{"formula": "Hg2AgAsO4", "sg": "Pbam, no. 55", "xc": "r²SCAN with spin–orbit coupling", "SOC-corrected r2SCAN band gap [eV]": 1.21}
{"formula": "Sn3As4", "sg": "P-43m, no. 215", "xc": "HSE06 hybrid DFT", "theoretical minimum direct band gap [eV]": 1.20, "theoretical energy gap including spin-orbit interaction [eV]": 1.07, "theoretical minimum vertical band gap in the presence of SOC [eV]": 1.11}
{"formula": "Mg5In2Ga2", "sg": "Cmce", "xc": "r2SCAN meta-GGA", "interband part of Im ε(ω) at a photon energy of 3 eV": 8.0, "interband part of Im ε(ω) at a photon energy of 5 eV": 2.1}
{"formula": "quadruple perovskite MnBi2Cs4Cl12", "xc": "r²SCAN+U+rVV10 shifted to the HSE06 gap", "long-wavelength index of refraction": 1.87, "high-frequency dielectric constant": 3.50, "n at 589 nm": 1.92, "optical birefringence (λ → ∞)": 0.005, "birefringence (λ = 589 nm)": 0.005, "ν_d": 22}
{"formula": "Mg2Cu2Au3", "sg": "Cmmm", "xc": "r2SCAN meta-GGA", "Cu 3d orbital occupancy per atom": 9.8, "mean energy of the filled copper 3d states measured from the Fermi level [eV]": -2.67, "Au 5d orbital occupancy per atom": 9.8, "mean energy of the filled gold 5d states measured from the Fermi level [eV]": -5.00}
{"formula": "PdPtSe4", "sg": "C2/m", "xc": "r²SCAN+rVV10", "density of states at the Fermi level [per eV per atom]": 0.31}
{"formula": "Bi2Sc2BaO", "sg": "P4/mmm, no. 123", "xc": "r²SCAN+rVV10", "wavelength of the reflectance dip [nm]": 700, "dip reflectivity R_dip [%]": 33}
{"formula": "V4O3F9", "sg": "P1, no. 1", "xc": "HSE06 hybrid DFT", "largest sphere-integrated V moment magnitude [μB]": 1.49, "largest sphere-integrated O moment magnitude [μB]": 0.17}